First-principles data

Ti3NbGe5Si3 (P2), neutral Ge vacancy (next to 5 Ge, 2 Nb and 3 Ti), 36-atom cell; HSE; average DOS within approximately ±0.4 eV of the Fermi level: 0.306 states/eV per atom
MgAu5Ag2 (C2/m); LDA; average DOS within approximately ±0.4 eV of the Fermi level: 0.286 states/eV per atom
InLa₂NSr (P4/mmm), neutral vacancy on the Sr sublattice, 30-atom supercell; r2SCAN+D3(BJ)-ATM; average DOS within approximately ±0.4 eV of the Fermi level: 0.541 states/eV per atom
Ag₂BrCl₃ (Pm); v2-sregTM (remark: doubtful: a missing or small moment may come from starting with too little spin, or none); average DOS within approximately ±0.4 eV of the Fermi level: 0.656 states/eV per atom
TaW3 (P4/mmm), Ti substituting for W (next to 8 W), 1 in 24; GGA-PBEsol; average DOS within approximately ±0.4 eV of the Fermi level: 0.450 states/eV per atom
Al₃Pt₂ (P3̄m1); BEEF-vdW; average DOS within approximately ±0.4 eV of the Fermi level: 0.203 states/eV per atom
Al₂Ni₆Y₃ (Im3̄m); HSE; average DOS within approximately ±0.4 eV of the Fermi level: 0.422 states/eV per atom
PtPdIn (C2/m), neutral Pt-on-Pd antisite, 36-atom cell; r²SCAN; average DOS within approximately ±0.4 eV of the Fermi level: 0.340 states/eV per atom
AgIn₃Rh₂Y₃ (P31m), neutral Rh antisite on the Y site, 27-atom supercell; GGA-PBEsol; average DOS within approximately ±0.4 eV of the Fermi level: 0.579 states/eV per atom
Mg₅Zn (Pmmm), Ag at the Zn position, 1 out of 12; r²SCAN; average DOS within approximately ±0.4 eV of the Fermi level: 0.364 states/eV per atom
AsSbSr₄ (P4/mmm), Ca at the Sr position, 1 out of 16; GGA-PBEsol; average DOS within approximately ±0.4 eV of the Fermi level: 0.537 states/eV per atom
V₁₅W (Cmmm); r2SCAN+SOC; average DOS within approximately ±0.4 eV of the Fermi level: 1.510 states/eV per atom
In₂ScZr₉ (P4/mmm), Pb at the In position, 1 out of 4; r2SCAN+rVV10; average DOS within approximately ±0.4 eV of the Fermi level: 1.069 states/eV per atom
HfNbN2 (P-6m2), C substituting for N (next to 3 Hf and 3 Nb), 1 in 24; SOGGA; average DOS within approximately ±0.4 eV of the Fermi level: 0.287 states/eV per atom
BiSb₄Sc₅ (Immm), neutral Sc self-interstitial, 30-atom supercell; HISS; average DOS within approximately ±0.4 eV of the Fermi level: 0.320 states/eV per atom
Cu₆HfZr (Pmm2), neutral vacancy on the Cu sublattice (site 4 of 4), 32-atom supercell; r²SCAN; average DOS within approximately ±0.4 eV of the Fermi level: 0.489 states/eV per atom
C₅Ta₄Ti (R3̄m); r2SCAN+SOC; average DOS within approximately ±0.4 eV of the Fermi level: 0.296 states/eV per atom
Si₃Ti₂ (Fmmm); BEEF-vdW; average DOS within approximately ±0.4 eV of the Fermi level: 0.372 states/eV per atom
C₃Cu₂S₃ (P1̄), Pd at the Cu position (site 3 of 3), 1 out of 8; SG4; average DOS within approximately ±0.4 eV of the Fermi level: 0.267 states/eV per atom
CSc₅ (R3̄m); GGA-PBEsol; average DOS within approximately ±0.4 eV of the Fermi level: 1.301 states/eV per atom
As₄La₂NiRh₃ (P4̄m2); r²SCAN; average DOS within approximately ±0.4 eV of the Fermi level: 0.616 states/eV per atom
AlB2-type zirconium boride (P6/mmm), W at the Zr position, 1 out of 8; r2SCAN+SOC; average DOS within approximately ±0.4 eV of the Fermi level: 0.167 states/eV per atom
AsCu₃S₄ (P4̄3m), B at the As position, 1 out of 4; GGA-PBEsol; average DOS within approximately ±0.4 eV of the Fermi level: 0.480 states/eV per atom
C₂FeMgO₆ (R3̄), Cd at the Fe position, 1 out of 4; MS1; average DOS within approximately ±0.4 eV of the Fermi level: 0.004 states/eV per atom; net magnetic moment of the simulation cell (spin only): 12 μB; maximum local spin moment: 3.690 μB
Ta3Si2 (P4/mbm), neutral Ta-on-Si antisite, 30-atom cell; vdW-DF3-opt2; average DOS within approximately ±0.4 eV of the Fermi level: 0.520 states/eV per atom
Al₄Ga₃Sr (P4/mmm), Si at the Al position, 1 out of 16; r2SCAN-L; average DOS within approximately ±0.4 eV of the Fermi level: 0.268 states/eV per atom
Au₄Cu (C2/m), neutral H at an interstitial site, 30-atom supercell; r²SCAN; average DOS within approximately ±0.4 eV of the Fermi level: 0.262 states/eV per atom
As₂Ni₄SbSr (P4/mmm), neutral H at an interstitial site, 32-atom supercell; GGA-PBEsol; average DOS within approximately ±0.4 eV of the Fermi level: 0.644 states/eV per atom
AlB2-type magnesium diboride (P6/mmm), Br at the B position, 1 out of 48; LDA; average DOS within approximately ±0.4 eV of the Fermi level: 0.203 states/eV per atom
AlN₂Ti₃ (P6₃/mmc); AM05; average DOS within approximately ±0.4 eV of the Fermi level: 0.466 states/eV per atom
Hf2V3Co (R-3m); HSE (remark: doubtful: the average over energy may be far from the value at the Fermi level itself, and can even change the other way); average DOS within approximately ±0.4 eV of the Fermi level: 0.502 states/eV per atom
Cu₂La₂O₅ (Pbam), As at the Cu position, 1 out of 8; r2SCAN+SOC; average DOS within approximately ±0.4 eV of the Fermi level: 0.198 states/eV per atom